{"compound": "underdense amorphous InGaZnO4 of density 5.24 g/cm³", "system": "O vacancy holding one H (charge 0; as H on metal; the missing O was bonded to 1 Ga and 2 Zn; nearest metals Ga at 1.7 Å, Zn at 1.8 Å, Zn at 1.8 Å, In at 3.1 Å and Zn at 3.5 Å)", "method": "HSE06 on r2SCAN geometries", "remark": "not checked against measurements; a learned potential made the glass; it may ionize in a larger cell; this form is never the stable one in HSE06", "In, Ga and H hyperfine-induced ESR width (SD of the full spectrum about its centre) [mT]": 67.9, "overall ESR hyperfine broadening from In, Ga and H nuclei (standard deviation σ, single dominant nucleus excluded) [mT]": 48.5, "effective fraction of the ~170-atom cell over which the spin is delocalised (participation ratio)": 0.045}